Calculated properties

When Ag2Zn7 in Cmcm is calculated with r2SCAN meta-GGA, the density is 8.45 g/cm³, the energy relative to competing phases is -2 meV per atom, the cohesive energy (E_coh) is 1.82 eV/atom and the density of states at the Fermi energy is 0.19 per eV per atom.

When the (01-1) surface plane of ordered NiGe0.125Si0.875 in P-1 (ISPIN = 1) is calculated with r2SCAN meta-GGA, the vacuum work function is 4.67 eV.

We ran G0W0@r2SCAN (with r2SCAN's spin-orbit coupling added) on La2ZrSe5 in Pnma and found that its calculated energy difference between the lowest direct and fundamental quasiparticle gaps (G₀W₀ including spin–orbit coupling) is 0.00 eV.

When Sc5Zr5Ga6 in Amm2 is calculated with r2SCAN meta-GGA (remark: 34% if the elements aren't told apart), the relative area of the most exposed facet family in the Wulff construction is 23 %.

When olivine-type Cd2GeO4 in Pnma is calculated with r2SCAN+rVV10, without spin-orbit coupling, over all directions, the conduction-band effective mass is 0.26 m_e. Measurements on Cd2GeO4 (amorphous) find an electron mass of 0.33 m_e.

When V2Mn3Ga in P-3m1 is calculated with r2SCAN meta-GGA, the largest atom-resolved magnetic moment is 3.11 μB, the saturation magnetization is 0.63 T and the magnitude of the spin polarisation P at the Fermi energy is 4 %.

When SrCd2Sb2 in P-3m1 (temperature: 300, doping: 20) is calculated with scattering in proportion to the density of states in r2SCAN with spin-orbit coupling, the thermopower at room temperature for electron doping of 10²⁰ cm⁻³ in the DOS scattering model is -29 uV/K and the Seebeck coefficient at room temperature and a hole concentration of 10²⁰ cm⁻³ (scattering rate proportional to the DOS) is 48 uV/K.

When La2SiO4Se in Pbcm is calculated with an optimally tuned hybrid with spin-orbit coupling, the calculated bandgap is 4.54 eV.

When CuSe6Br2 in P-1 is calculated with r2SCAN meta-GGA, the formation enthalpy is -0.13 eV/atom.

When interstitial Ni in AgCuHgGeTe4 in I-4 is calculated with the study of a defect (r2SCAN, against HSE06's band edges), the defect formation energy E_f (EF at midgap, most favorable chemical potentials) is 1.62 eV and the interstitial E_f at EF = Eg/2 (elemental chemical potential) is 1.12 eV.

We ran r2SCAN+rVV10 on the (211) surface plane of Ru2VGe in Fm-3m and found that its vacuum work function is 4.38 eV.

We ran r2SCAN+rVV10 on Sn2WO5 in P21/c and found that its electron polaron level depth (E_CBM − ε_pol) is 1.02 eV and its energy gain on self-trapping of an excess electron is 0.32 eV.